Computed values

compound  symmetry  case  theory  remark  result
GaBN2  P3m1  +2% biaxial strain in the (0001) plane, other dimensions held  DSH  -  calculated energy band gap 5.09 eV
InGaO3  P61  -3% uniaxial deformation along [0001], cell otherwise fixed  GGA-PBEsol  doubtful  hole eff. mass (directional harmonic avg.) 5.732 m_e